{"compound": "titanium monosilicide", "space_group": "Pnma", "system": "V_Ti–F complex, F next to 3 Ti and 3 Si", "method": "DFT-r2SCAN", "d_min(F-Ti) [angstrom]": 2.19, "d_min(F-Si) [angstrom]": 2.41, "distance from F to the nearest ideal Ti lattice site (vacant) [angstrom]": 1.57}